First-principles data

* gas-phase reaction Sc(OEt)3 → Sc(OH)(OEt)2 + C2H4: ωB97M-V//PBE0-D3(BJ) (remark: not checked against measurements) free energy change ΔG for the reaction at 500 K, 1 bar -21 kJ mol⁻¹